| crystal | symmetry | case | functional | remark | result |
|---|---|---|---|---|---|
| C₃H₃BrO₂ | Cmc2₁ | - | vdW-DF-C09 | doubtful | mean electron mass 5.93 m_e |
| HfZrMoTiO₈ | P222 | +1.6% uniaxial deformation along [010], cell otherwise fixed | mTASK | - | largest spin moment on one atom 1.775 μB |